{"formula": "tetragonal Au4Si", "sg": "I-42m", "xc": "PET-OMat-S (machine-learned potential)", "ΔEf [eV atom⁻¹]": -0.04}
{"formula": "tetragonal KLiO", "sg": "I4/mmm", "xc": "r²SCAN", "ΔEf [eV atom⁻¹]": -1.48}
{"formula": "hexagonal AlHf2", "sg": "P-62m", "xc": "PET-MAD-S 1.6 (machine-learned potential)", "ΔEf [eV atom⁻¹]": -0.17}
{"formula": "rhombohedral CTaV", "sg": "R3m", "xc": "r²SCAN", "ΔEf [eV atom⁻¹]": -0.51}
{"formula": "Sc2ZnGeN4", "sg": "I-4", "xc": "r²SCAN+D3(BJ)-ATM", "remark": "doubtful: it includes the strain energy of another functional's geometry", "ΔEf [eV atom⁻¹]": -1.08}
{"formula": "monoclinic Hg5Se3Te2", "sg": "C2/m", "xc": "GGA-PBEsol", "ΔEf [eV atom⁻¹]": -0.10}
{"formula": "hexagonal CeHI2", "sg": "P63/mmc", "xc": "SCAN+rVV10", "remark": "doubtful: it includes the strain energy of another functional's geometry", "ΔEf [eV atom⁻¹]": -1.50}
{"formula": "cubic AlGePt", "sg": "F-43m", "xc": "TPSS", "ΔEf [eV atom⁻¹]": -0.59}
{"formula": "TaW2MoP4", "sg": "Amm2", "xc": "PET-MAD-S 1.6 (machine-learned potential)", "ΔEf [eV atom⁻¹]": -0.62}
{"formula": "tetragonal Cl4H2KRb", "sg": "I422", "xc": "DFT-LDA", "remark": "doubtful: it includes the strain energy of another functional's geometry", "ΔEf [eV atom⁻¹]": -1.47}
{"formula": "monoclinic Cu2GeO2", "sg": "C2/c", "xc": "GGA-PBEsol", "ΔEf [eV atom⁻¹]": -0.70}
{"formula": "SrLaPt2Ge6", "sg": "Amm2", "xc": "PET-OMat-S (machine-learned potential)", "ΔEf [eV atom⁻¹]": -0.70}
{"formula": "orthorhombic Al2Ti3Zn", "sg": "Cmmm", "xc": "PET-OMAD-S (machine-learned potential)", "ΔEf [eV atom⁻¹]": -0.34}
{"formula": "AgCu2AsS4", "sg": "Pmn21", "xc": "GGA-PBEsol", "ΔEf [eV atom⁻¹]": -0.20}
{"formula": "trigonal Cd3Hg2S8Zn3", "sg": "P3m1", "xc": "GGA-PBEsol", "ΔEf [eV atom⁻¹]": -0.57}
{"formula": "orthorhombic Ag2BaS4Sn", "sg": "I222", "xc": "SevenNet-0 (machine-learned potential)", "ΔEf [eV atom⁻¹]": -0.79}
{"formula": "orthorhombic C4HfNb2Ta", "sg": "Pmmm", "xc": "r²SCAN-L", "ΔEf [eV atom⁻¹]": -0.80}
{"formula": "Na3In3Se2S4", "sg": "C2/m", "xc": "r²SCAN+rVV10", "ΔEf [eV atom⁻¹]": -1.10}
{"formula": "MgAg2SnS4", "sg": "P-42m", "xc": "SevenNet-l3i5 (machine-learned potential)", "ΔEf [eV atom⁻¹]": -0.54}
{"formula": "orthorhombic Ag5Au", "sg": "Pmmm", "xc": "r²SCAN", "ΔEf [eV atom⁻¹]": -0.04}
{"formula": "Cd3ZnTe2S2", "sg": "Pmm2", "xc": "vdW-DF-cx", "ΔEf [eV atom⁻¹]": -0.49}
{"formula": "CrWPt10", "sg": "I4/mmm", "xc": "GGA-PBEsol", "ΔEf [eV atom⁻¹]": -0.15}
{"formula": "rhombohedral HfN2Zr", "sg": "R-3m", "xc": "HSE", "ΔEf [eV atom⁻¹]": -1.81}
{"formula": "trigonal In2Pd3", "sg": "P-3m1", "xc": "MS1", "remark": "doubtful: it includes the strain energy of another functional's geometry", "ΔEf [eV atom⁻¹]": -0.40}
{"formula": "rhombohedral Ag2Cl6PbSn", "sg": "R3", "xc": "PET-MAD-S 1.6 (machine-learned potential)", "ΔEf [eV atom⁻¹]": -1.00}
{"formula": "monoclinic AsP3Sr6", "sg": "Cm", "xc": "r²SCAN", "remark": "doubtful: it relaxed to a cell whose proportions differ from the given one's by over 8%", "ΔEf [eV atom⁻¹]": -1.27}
{"formula": "NiAu2Zn", "sg": "Pmmm", "xc": "vdW-DF2", "ΔEf [eV atom⁻¹]": -0.03}
{"formula": "orthorhombic BaCa2S3", "sg": "Immm", "xc": "PET-OMat-S (machine-learned potential)", "ΔEf [eV atom⁻¹]": -2.07}
{"formula": "orthorhombic CdMgS2", "sg": "Pmmn", "xc": "r²SCAN", "ΔEf [eV atom⁻¹]": -1.18}
{"formula": "trigonal Cl6MgScTl", "sg": "P312", "xc": "HSE", "ΔEf [eV atom⁻¹]": -1.98}
{"formula": "cubic IrSiTa", "sg": "F-43m", "xc": "GGA-PBEsol", "ΔEf [eV atom⁻¹]": -0.74}
{"formula": "In2AlPAs2", "sg": "P3m1", "xc": "r²SCAN", "ΔEf [eV atom⁻¹]": -0.45}